HSE06-D3//r2SCAN+rVV10 predicts that SiMe(NMe2)3 adsorbed on α-cristobalite SiO2(101) with 4.9 single silanols per nm² (associative (non-dissociative) adsorption at 0.61 nm⁻²) (remark: the same calculation in r2SCAN+rVV10 missed its lab check) has an adsorption energy (negative if bound) of -1.04 eV.
optB88-vdW//rev-vdW-DF2 predicts that AlH₂Cl adsorbed on the Al/Ni-terminated NiAl(110) surface (remark: the same calculation in rev-vdW-DF2 missed its lab check) has an adsorption energy (negative if bound) of -1.88 eV and a formation energy (against Al(s), HCl(g) and H2(g)) of -2.27 eV.
RPBE-D3//r2SCAN+rVV10 gives ZrCl₄ adsorbed on amorphous Si₃N₄ (NH₂: 4.3 nm⁻², NH: 4.3 nm⁻²) (associative (non-dissociative) adsorption at 0.86 nm⁻²) (remark: not checked against measurements; one small patch, and a learned potential made the glass; the surface is metastable, as it has a lower form) an adsorption energy (negative if bound) of -1.86 eV.
vdW-DF2 gives Mo(CO)₆ on 1 ML fcc-site H preadsorbed on Co(0001) (associative (non-dissociative) adsorption at 1.19 nm⁻²) (remark: not checked against measurements) an adsorption energy (negative if bound) of -0.39 eV.
optB88-vdW//rev-vdW-DF2 predicts that SiI₄ adsorbed on CsCl-type RuSi(110) with Ru/Si termination (remark: the same calculation in rev-vdW-DF2 missed its lab check; a pose with a barely broken bond is lower; some starts fell apart, so it may be short-lived) has an adsorption energy (negative if bound) of -1.36 eV and a formation energy (against HI(g), SiH4(g) and H2(g)) of -4.10 eV.
rev-vdW-DF2//r2SCAN+rVV10 gives N₂O adsorption on hydroxylated hexagonal La₂O₃(0001), OH coverage 10.0 nm⁻² (associative (non-dissociative) adsorption at 0.83 nm⁻²) (remark: not checked against measurements; one of several forms of this termination; the surface is metastable, as it has a lower form) an adsorption energy (negative if bound) of -0.24 eV.
HSE06-D3//r2SCAN+rVV10 predicts that Si₂Cl₆ on Si(100)-(2×1) bearing a NH₂–H pair on every dimer in the same-side (non-alternating) arrangement along the row (associative (non-dissociative) adsorption at 0.85 nm⁻²) (remark: not checked against measurements) has an adsorption energy (negative if bound) of -0.79 eV.
r2SCAN+rVV10 gives N2O adsorbed on bare Rh(111) (coverage 1.01 per nm², intact) (remark: this method missed its lab check; at best metastable, as a reacted form is lower in r2SCAN+rVV10) an adsorption energy (negative if bound) of -0.72 eV.